Computed values

Task: estimate the r2SCAN result for YNiGe (space group Imm2) (NM calculation).
Answer: mean atomic volume 18.1 Å³/atom

Task: estimate the r2SCAN with spin-orbit coupling result for K2AgSb (space group Cmcm).
Answer: r²SCAN spin-splitting energy ΔE at the VBM 0.000 meV, r2SCAN Rashba coefficient αR at the valence band maximum 0.00 eV Å, CBM spin splitting (r2SCAN) 0.000 meV, Rashba parameter at the conduction band minimum (r2SCAN) 0.00 eV Å and valence-band-edge valley splitting calculated with r²SCAN 0.000 meV

Task: estimate the PBE result for LiZrRuSb (space group F-43m).
Answer: ΔEf -0.62 eV/atom

Task: estimate the r2SCAN result for RuRh2Pt (space group I-4m2).
Answer: mass density 14.86 g/cm^3, energy above the convex hull of competing phases 25 meV per atom, E_coh 5.71 eV/atom and electronic DOS g(EF) 1.15 per eV per atom

Task: estimate the r2SCAN result for Cu3Si (tricopper silicide) (space group I4/mmm).
Answer: mass density 7.83 g/cm^3, energy above the convex hull of competing phases 33 meV per atom, E_coh 4.13 eV/atom and electronic DOS g(EF) 0.23 per eV per atom

Task: estimate the HSE06 result for PdF2 (palladium difluoride) (space group Pa-3).
Answer: computed band gap 3.01 eV

Task: estimate the r2SCAN+rVV10 result for Cs3Sc2Br9 (space group R3m).
Answer: ΔEf -2.08 eV/atom

Q: What does r2SCAN+U give for Al7CrO10(OH)4 (space group P21)?
A: The bulk modulus B0 is 206 GPa.